compound, space group, case, theory, remark, result
Si, Fd-3m, "Ru on Si's site at the perfect screw dislocation, Burgers vector 1/2⟨110⟩, line along ⟨110⟩, core structure: glide set, reconstructed with a double period, one defect per 15.4 Å of line", r²SCAN, -, "shortest interatomic distance to Ru at the core in charge state 0 2.33 Å; net atomic charge of Ru at the dislocation core from Löwdin population analysis, charge state 0 0.12 e; distance r from the core center, most stable site, charge state 0 3.4 Å; percentage excess in Voronoi volume, in the pristine core, at its preferred site in charge state 0 1.9 %"
Ru atom dissolved interstitially in amorphous Sc2O3, -, "charge state +1, averaged over the lowest-energy site in each cell", r²SCAN, this method missed its lab check; a learned potential made the glass, distance from Ru to its nearest neighbor 2.00 Å